First-principles data

formula  functional  remark  work of separation W_sep [J m⁻²]
TiN(100) [Fm3̄m]/Rb₂PtC₂(101̄0) [P3̄m1] stack  r2SCAN+rVV10  this method failed a lab check: work of separation  0.292